First-principles data

When Ge₂BiGaTe₅ in P3m1 is calculated with LDA, the volume is 26.9 A^3/atom.
When the zirconium platinum nickel silicide ZrPtNi₂Si₄ in Pm (at 8 GPa) is calculated with PBEsol, the volume is 13.2 A^3/atom.